Within DFT (r2SCAN), FNZr [#216] is found to have a relative energy of the ZrBeSi-type form of 163 meV per atom.

Within DFT (r2SCAN), InScZn [#216] is found to have a relative energy of the ZrBeSi-type form of -25 meV per atom.